Calculated properties

r2SCAN+rVV10 with HSE06 band edges run on monoclinic Mg2HgSe3 (Cc), fluorine substituting for selenium (FSe), position 4a, x/a = 0.37, y/b = 0.09, z/c = 0.12 finished: transition level above valence band (+1/-1) = 1.53 eV, transition level below conduction band (+1/-1) = 0.67 eV
DFT-HSE06 run on rhombohedral Sb2TeSe2 (R3m), nitrogen substituting for tellurium (NTe) finished: transition level above valence band (0/-1) = 0.00 eV, transition level below conduction band (0/-1) = 0.64 eV
r2SCAN with HSE06 band edges run on icosahedral boron arsenide (B6As), boron vacancy defect (VB), Wyck. 18h, x/a = 0.1, y/b = 0.9, z/c = 0.38 (remark: further charges may be stable) finished: transition level above valence band (+2/+1) = 0.22 eV, transition level below conduction band (+2/+1) = 3.18 eV, transition level above valence band (+1/0) = 1.33 eV, transition level below conduction band (+1/0) = 2.07 eV, transition level above valence band (0/-1) = 2.05 eV, transition level below conduction band (0/-1) = 1.35 eV
DFT-HSE06 run on trigonal SrMg2N2 (P-3m1), aluminum substituting for magnesium (AlMg) finished: transition level above valence band (+1/0) = 2.90 eV, transition level below conduction band (+1/0) = 0.01 eV
DFT-HSE06 run on LiAl(NH2)4 (P21/c), Li vacancy (remark: further charges may be stable) finished: transition level above valence band (0/-1) = 1.34 eV, transition level below conduction band (0/-1) = 3.66 eV
DD-RSH-CAM run on tetragonal Al2SiTe (I-42d), fluorine substituting for tellurium (FTe) finished: transition level above valence band (+1/-1) = 1.12 eV, transition level below conduction band (+1/-1) = 0.53 eV
r2SCAN+rVV10 with HSE06 band edges run on triclinic Ba(AsF6)2 (P1), fluorine vacancy defect (VF), position 1a, x/a = 0.89, y/b = 0.35, z/c = 0.21 finished: transition level above valence band (+1/0) = 4.22 eV, transition level below conduction band (+1/0) = 3.84 eV, transition level above valence band (0/-1) = 5.03 eV, transition level below conduction band (0/-1) = 3.02 eV
r2SCAN with HSE06 band edges run on GaAlN2 (I-42d), Al vacancy finished: transition level above valence band (-2/-3) = 3.22 eV, transition level below conduction band (-2/-3) = 1.01 eV